At the r2SCAN+U shifted to the HSE06 gap level, YWO4 (Cmmm) shows a long-wavelength index of refraction of 2.21, a high-frequency dielectric constant ε∞ of 4.88, a refractive index n (λ = 589 nm) of 2.31, a Δn (long-wavelength limit) of 0.285, a birefringence (λ = 589 nm) of 0.342 and a direct absorption onset at α = 1 μm⁻¹ of 3.41 eV.
At the r2SCAN level, SrPb (Cmcm) shows an average Bader volume per Sr atom of 23.2 Å³ and an average Bader volume per Pb atom of 49.9 Å³.
According to r2SCAN, ZrZn4 (Fm-3m) has an optical absorption per unit volume of a small spherical particle in water between 400 and 700 nm of 13 μm²/μm³ and an optical absorption per unit volume of a small spherical particle in water between 700 and 1350 nm of 5.0 μm²/μm³.
According to r2SCAN+rVV10, C6H7NO2S (Pc) has an avg. Bader charge (C) of -0.06 e, an avg. Bader charge (H) of 0.20 e, an avg. Bader charge (O) of -1.40 e, an avg. Bader charge (N) of -1.40 e and an avg. Bader charge (S) of 3.19 e.
According to r2SCAN, Nb3P (I-4) has an unscreened Drude plasma energy of 1.70 eV, a lowest plasmon energy of 21.32 eV, an αs (opaque sample) of 38 %, a luminous transmittance of a 10 nm thick film of 17 %, a hyperbolic spectral bandwidth Δ(ħω) of 0.00 eV and a mean imaginary dielectric constant ε₂ due to interband transitions at wavelengths of 800 to 2500 nm of 59.
According to HSE06, Co7(TeO3)4Br6 (C2/c) has a size of the largest magnetic moment inside any cobalt atomic sphere of 2.58 μ_B.
At the r2SCAN level, Ag5InSn2 (I4/mmm) shows a minimum Ag–Ag interatomic distance of 3.04 Å, a first-neighbor distance r(Ag–In) of 3.04 Å and a first-neighbor distance r(Ag–Sn) of 3.04 Å.
At the r2SCAN+U level, Fe2ZrO5 (Cmcm) shows a calculated direct gap Eg^dir of 2.67 eV.
According to r2SCAN, Au4GaSnSb2 (I4/mmm) has a CIE L* of 91, a CIE a* of -1, a CIE b* of -3 and a CIELAB chroma C* of 3.
According to r2SCAN+rVV10, CH8BeF4LiNO (P21/c) has a n(C 2p) per atom summed over filled states of 3.2, a mean energy of the filled carbon 2p states measured from the valence band edge of -3.68 eV, a n(O 2p) per atom summed over filled states of 5.1, a mean energy of the filled oxygen 2p states measured from the valence band edge of -2.30 eV, a n(N 2p) per atom summed over filled states of 4.1 and a mean energy of the filled nitrogen 2p states measured from the valence band edge of -6.24 eV.
When MnPd2 (Pnma) is measured, the ordered moment is 4 μB (orthorhombic, powder, for Mn, sample with 32 at% Mn, neutron diffraction). At the r2SCAN level, MnPd2 (Pnma) shows a largest magnetic moment from the spin density integrated over an atomic sphere of 4.16 μ_B and an energy change from the most favourable altermagnetic order to the most favourable competing order of -56 meV per magnetic atom.
According to r2SCAN, V15Ru (Pm-3m) has a 450 nm reflectance of 53 %, a 550 nm reflectance of 56 %, a 633 nm reflectance of 55 % and a 650 nm reflectance of 55 %.